Computed values

magnesium- and tantalum-codoped wurtzite AlN, with 33.3% and 16.7% of cation sites occupied, respectively, fully relaxed, single Al24Mg16Ta8N48 SQS; DFT-PBEsol (remark: the same calculation in r2SCAN+rVV10 missed its lab check; functionals disagree widely); kt² 44.6 %
Zr (space group P63/mmc), Zr vacancy migration, matrix self-diffusion; RPBE on r2SCAN geometries (remark: not checked against measurements); activation energy for migration within the (001) plane 0.61 eV; upper limit on the migration energy for diffusion in all three dimensions 0.69 eV
amorphous multicomponent oxide with In, Ga and Zn cations in a mole ratio of 4:1:1, In atom (with a share of the trapped electrons; neighbours O at 2.12, 2.25, 2.27 and 2.64 Å; nearest metal In at 3.19 Å; 2.48 Å from the defect) at interstitial H (charge -1; as a hydroxyl; nearest metals In at 2.5 Å, Zn at 2.6 Å, In at 2.7 Å, In at 2.7 Å and In at 3.0 Å); DFT-r2SCAN (remark: a learned potential made the glass; it may ionize in a larger cell; metals trap two of the electrons, and in HSE06 such forms are almost never as stable as charge +1); gain ΔN_s in sphere-integrated s-state occupation, referenced to the same atom in the defect-free system 0.24
β-Si3N4(0001), surface coverage 6.0 NH2 nm⁻² and 6.0 NH nm⁻², reaction N-H* + N-HfCl3* → (N)2HfCl2* + HCl (later ligand exchange; following N-H* + HfCl4 → N-HfCl3* + HCl; the grafted Hf is bonded to one N and three NH2 of the surface), A = 1.50 nm² per surface cell; r2SCAN+rVV10 (remark: not checked against measurements); energy change of reaction, final state = separated products 1.55 eV; energy of reaction to the adsorbed products (desorption not included) 1.13 eV; desorption energy of the volatile product 0.42 eV
Ag5Pb2O6 (silver lead oxide) (space group P-31m), r2SCAN-relaxed structure; r2SCAN + Boltzmann transport with a constant relaxation time (remark: this method missed its lab check on Hall coefficients for a constant mean free path); ordinary low-field Hall coefficient R_H for B ∥ a at 295 K (negative for electrons) -6.63 ×10⁻¹⁰ m³/C; initial slope dρ_H/dB of the ordinary Hall resistivity at 295 K for B ∥ c (negative if electron-like) -12.8 ×10⁻¹⁰ m³/C; direction-averaged ordinary low-field Hall coefficient R_H at 295 K (negative for electrons) -8.68 ×10⁻¹⁰ m³/C
water-induced Si–Sn bond scission in aqueous SiH2(OH)-SnH3 (a molecular model of SiGeSn), neat H₂O, direct path not via an adduct, 3 added explicit H₂O; ωB97M-V/SMD//B3LYP-D4 (remark: this method missed its lab check; the change with temperature is unreliable); maximum Gibbs energy rise from the reactants or any minimum to a later transition state at 80 °C 64.5 kJ mol⁻¹; lg(k/s⁻¹) per bond from Eyring theory in pure H2O at 80 °C 3.3; maximum Gibbs energy rise from the reactants or any minimum to a later transition state at 160 °C 77.2 kJ mol⁻¹; lg(k/s⁻¹) per bond from Eyring theory in pure H2O at 160 °C 3.6
a-In-Zn-O (cation ratio In:Zn = 2:1), Zn atom (bonded to 4 O; 3.95 Å from the defect) at an O vacancy holding one H (charge +1; as H on metal; the missing O was bonded to 3 In and 1 Zn; nearest metals Zn at 2.2 Å, In at 2.2 Å, In at 2.3 Å, In at 2.3 Å and Zn at 3.4 Å); HSE06 on r2SCAN geometries (remark: such values missed their lab check; a learned potential made the glass); zinc-67 quadrupolar coupling C_Q -13.7 MHz
amorphous multicomponent oxide with In, Ga and Zn cations in a mole ratio of 2:2:1, Ga atom (bonded to 4 O; 4.00 Å from the defect) at interstitial H (charge -1; as H on metal; nearest metals Ga at 1.6 Å, Ga at 2.4 Å, Zn at 2.5 Å, Zn at 3.0 Å and In at 3.5 Å); HSE06 on r2SCAN geometries (remark: such values missed their lab check; a learned potential made the glass; usually not the lowest form at this charge; includes a lasting rearrangement of the glass); C_Q(⁷¹Ga) -14.0 MHz
gas-phase reaction Mo(OMe)5 → Mo(OMe)4 + OMe; PBE0-D3(BJ) (remark: not checked against measurements; a ground state's spin is unsure); bond dissociation enthalpy, ΔH_298 297.8 kJ mol⁻¹; molar reaction entropy Δ_rS_m at 298 K and 1 bar 162 J/(mol K)
dangling bond on nitrogen bridging two silicon atoms, with hydrogen introduced, near the interface of a Si2N2O film on (001)-oriented Si, within non-crystalline Si2N2O, 0.4 Å from interface no. 1; DFT-r2SCAN (remark: one site in one model; the defect moves or rebonds away from this site; a lower structure may be missing; not checked against measurements); binding energy E_b referenced to an isolated H atom, positive for a bound state, with the defect charge unchanged at 0 2.97 eV; hydrogen binding energy referenced to the free atom for a Fermi level in the middle of the silicon band gap (positive when bound) 2.97 eV; H detachment energy to a free atom (electron chemical potential at the Si conduction band bottom, positive if bound) 2.97 eV
gas-phase reaction Sn(acac)2 + H2O → Sn(OH)(acac) + Hacac, acac: acetylacetonato; transition-state theory on r2SCAN-D4//PBE0-D3(BJ) (remark: not checked against measurements; the barrier from the reactants' complex may be much higher); log10 of the pseudo-first-order rate coefficient (s⁻¹) at 200 °C under 100 Pa of the co-reactant -4.1; log10 of the pseudo-first-order rate coefficient (s⁻¹) at 300 °C under 100 Pa of the co-reactant -2.9; log10 of the pseudo-first-order rate coefficient (s⁻¹) at 400 °C under 100 Pa of the co-reactant -2.1
H_i in a-In-Ga-Zn-O (In:Ga:Zn = 3:1:1), charge state +1, H forms a hydroxyl on an O with three In neighbours (2.20, 2.22, 2.40 Å), nearest other O 1.63 Å from H; DFT-r2SCAN (remark: a learned potential made the glass; this method's wavenumbers just missed their lab check); harmonic ν(O-H) 2961 cm^-1; bond length d(O-H) 1.003 Å; Bader charge of H 0.63 e
wurtzite Al0.67Sc0.33N alloyed with Gd at 4.17% of the cation sites, zero stress, single Al30Sc16Gd2N48 SQS, lowest-energy unconstrained switching path found, 48 f.u. reversed; r2SCAN+rVV10 (remark: not checked against measurements); ferroelectric switching energy barrier 63.8 meV per formula unit
InGaZnO4 (indium gallium zinc oxide) (space group P2/m), V(Zn), Ga and Zn ordered in rows, charge +1, spin 1/2, about C1 symmetry, nucleus: In with 6 O at 2.09 to 2.37 Å, 2.37 Å from the atom with the most spin; DFT-HSE06 (remark: the state is in doubt); NQCC of ¹¹⁵In 208 MHz; nuclear quadrupole coupling asymmetry η 0.58; spin density integrated over the atom's Voronoi cell 0.006 electrons; s contribution to the site's PAW-sphere spin magnetisation -0.002 electrons; l = 1 component of the spin population in the atom's PAW sphere 0.002 electrons; d contribution to the site's PAW-sphere spin magnetisation 0.006 electrons
hydroxylated α-Al2O3(0001), with 15.3 bridging OH per nm², surface O atom (bonded to H and 2 Al, and to Zr of the adsorbate; 0.1 Å above the adsorbate-free surface's top heavy atom) beside the adsorbed product of the step O-H* + O-ZrCl3* → (O)2ZrCl2* + HCl (earlier: ZrCl4 binds at O-H and loses Cl as HCl), coverage 0.73 per nm²; r2SCAN ΔSCF on r2SCAN+rVV10 geometries (remark: its lab check passed, but had no case like this; the product may have lower forms); E_B(O 1s) (adsorbate-free surface E_vac = 0, calibrated to one experimental line) 536.15 eV; XPS chemical shift of O 1s from the substrate component 1.91 eV; initial-state contribution to the O 1s core-level shift relative to the substrate peak 1.48 eV; O 1s XPS shift due to final-state effects, measured from the substrate's own peak 0.43 eV
thermal ALD of Ir on Ir(111) from Ir(EtCp)(CO)2, then O2, then NH3, doses: 10 Pa for 2 s then 100 Pa for 10 s then 100 Pa for 10 s, with 5 s purges; a mean-field microkinetic model on r2SCAN+rVV10//rev-vdW-DF2 (worse than guessing on published processes) (remark: this model missed its lab check; the precursor already loosens a ligand as it lands; the model has no sink for the precursor's carbon, so any that stays limits growth; self-limited growth, with solid C favoured); net areal density of Ir atoms added per cycle at 300 °C 0.20 atoms/nm²
monoclinic HfO2 (space group P21/c), Cu(i), charge +1, atom: O with 1 Cu at 1.91 Å and 3 Hf at 2.11 to 2.20 Å, 1.9 Å from the defect; r2SCAN ΔSCF (remark: such values missed their lab check); O 1s XPS chemical shift vs. the equivalent site in the defect-free crystal 0.81 eV; O 1s XPS chemical shift vs. the mean of all oxygen sites in the defect-free crystal 0.57 eV; initial-state component of the oxygen 1s XPS chemical shift, referenced to the same crystallographic site in the defect-free host 0.93 eV; final-state contribution to the O 1s core-level shift relative to the same site in the perfect crystal -0.12 eV
gas-phase dissociative electron attachment e⁻ + Si(tBu)F2 → SiF2⁻ + tBu; PBE0-D3(BJ)//ωB97X-D3(BJ) (remark: not checked against measurements); thermochemical threshold at 0 K 1.02 eV
amorphous organosilicate dielectric (SiCOH) averaging 0.67 methyl groups per silicon atom (simulated as Si27C18O45H54), reaction Si-O + HBr → Si-Br + H-O of one molecule with one Si-O bond, site selected for a low-energy activated complex, Si–O distance 1.63 Å, first shell of 3 O and 1 C for the attacked Si and 2 Si for the leaving O, Si–O–Si = 140°; r2SCAN+rVV10 (remark: the glass is a bond-switching model; rough, as the saddle's unstable mode wasn't resolved); zero-point energy (ZPE) contribution to the transition state energy, referenced to the isolated molecule and the empty glass 0.13 eV
gaseous MoBr2(CO)⁻, anion of: dibromo(carbonyl)molybdenum; ωB97M-V//ωB97X-D3(BJ); multiplicity of the most stable spin state 4
reaction TiCpCl3* → TiCpCl2* + Cl* on Al-terminated Al3Ti(110); optB88-vdW//rev-vdW-DF2 (remark: the same calculation in rev-vdW-DF2 missed its lab check); E_TS − E_IS, with the adsorbed reactant as initial state 0.29 eV; apparent activation energy relative to the gas-phase reactant -0.78 eV
Q³ α-cristobalite SiO2(101) surface (4.9 SiOH nm⁻²), band of the symmetric C-H stretch of CH3 bonded to C (2 modes per cell) at the reacting site after the step O-H* + Hf(MeCp)2Me(OMe) → O-Hf(MeCp)2(OMe)* + CH4, in-plane cell area of 1.6 nm²; r2SCAN+rVV10 (remark: the product may have lower forms); avg. bond length (stretching bonds) 1.094 Å; Cartesian IFC between the bonded atoms in the bond direction 29.7 eV/Å²
self-trapped holes (a peroxide at charge +2) in amorphous In-Ga-Zn oxide (In:Ga:Zn = 1:3:6), mean over sites at the top of the valence band; DFT-HSE06 (remark: a learned potential made the glass; not checked against measurements, and a related check on crystals missed); trap depth E_c − E_t (+2/0) 1.99 eV; trap level E_t − E_v (+2/0) 0.64 eV
the gas-phase reaction ReCl(CO)5 → ReCl(CO)4 + CO; a collision-limit estimate on ωB97M-V//PBE0-D3(BJ) (remark: not checked against measurements); log10 of an upper bound on the high-pressure rate constant in s⁻¹ at 200 °C 5.0; log10 of an upper bound on the high-pressure rate constant in s⁻¹ at 300 °C 7.3; log10 of an upper bound on the high-pressure rate constant in s⁻¹ at 400 °C 8.9
gas-phase reaction InMe2(OtBu) → InMe2 + OtBu; a collision-limit estimate on PBE0-D3(BJ) (remark: not checked against measurements); log10 of an upper bound on the high-pressure rate constant in s⁻¹ at 200 °C -15.8; log10 of an upper bound on the high-pressure rate constant in s⁻¹ at 300 °C -9.6; log10 of an upper bound on the high-pressure rate constant in s⁻¹ at 400 °C -5.3
ZrO2 (polar orthorhombic Pca2₁) doped with Lu on 6.25% of the cation sublattice and charge-balanced by vacancies on 1.56% of O sites, (111) film, 0% epitaxial strain, one Zr30Lu2O63 SQS supercell; DFT-r2SCAN (remark: not checked against measurements); a-axis length 5.285 Å; unit-cell parameter b 5.082 Å; lattice parameter c 5.126 Å
the aqueous cleavage of the Si-N bond of Si(NHSiH3)2F-NHSiH3 (a cluster model of silicon nitride) by water (helped by NH3), 3 further explicit waters, etchant at 1 mol/L, associative path; ωB97M-V/SMD//B3LYP-D4 (remark: this method missed its lab check); ΔG_PC relative to isolated reactants (T = 25 °C) -4.1 kJ mol⁻¹
wurtzite-type AlN with La substituting 16.7% of the cations in c-axis-oriented columns, variable-cell relaxation to zero stress, Al40La8N48 supercell; r2SCAN+rVV10 (remark: not checked against measurements); a-axis length 3.243 Å; lattice parameter c 5.187 Å
gas-phase ion-pair formation e⁻ + HfCl3(NHtBu) → HfCl2(NHtBu)⁺ (rearranged) + Cl⁻ + e⁻; B2GP-PLYP-D3(BJ)//ωB97X-D3(BJ) (remark: not checked against measurements); thermochemical threshold at 0 K 8.21 eV
reaction RuCl2(CO)3* + O* → RuCl2(CO)2* + CO2* on the Ru(0001) surface; optB88-vdW//rev-vdW-DF2 (remark: the same calculation in rev-vdW-DF2 missed its lab check; the saddle is only one stage's, and another may be higher; DFT didn't follow the whole path; further bonds break past the saddle); barrier height from the separately adsorbed reactants 1.72 eV
ZrO2 (polar orthorhombic Pca2₁) doped with Ba on 3.12% of the cation sublattice and charge-balanced by vacancies on 1.56% of O sites, (111)-oriented film at +1% epitaxial strain, biaxial, one Zr31BaO63 special quasirandom structure, uniform switching through the t-phase; r2SCAN+rVV10 (remark: not checked against measurements; the reversed state isn't stable); barrier toward the tetragonal phase 31.8 meV per formula unit
clean C54-TiSi2(001) with adsorbed HF, molecular adsorbate, areal density 0.64 nm⁻²; r2SCAN+rVV10 (remark: the thin slab distorts; the surface is metastable, as it has a lower form); E_def,surf 0.04 eV; adsorbate contribution to the deformation energy 0.09 eV; ΔE_int of the deformed adsorbate and slab -0.86 eV; nonlocal correlation contribution to the adsorption energy (dispersion) -0.09 eV; change in zero-point energy upon adsorption 0.02 eV; highest harmonic vibrational frequency of the adsorbate 2833 cm^-1